## MnCoSb₂As₂ [Pm], at 4 GPa
DFT (LDA) results
atomic volume: 16.8 Å³/atom

## BaSrFeH₆ [F-43m]
PET-OMat-S+D3(BJ) (machine-learned potential) results
atomic volume: 12.2 Å³/atom